Ti2AlC (space group P63/mmc), F migration by the interstitial mechanism, in the fastest direction, within the (001) plane, under 1 bar each of HF and H2, as if the solution stayed dilute and no compound formed
functional: r²SCAN + harmonic transition-state theory
remark: not checked against measurements; one saddle of the network is mostly a move of host atoms, with an assumed prefactor
base-10 logarithm of the permeability in atoms per meter per second at 800 °C: 15.7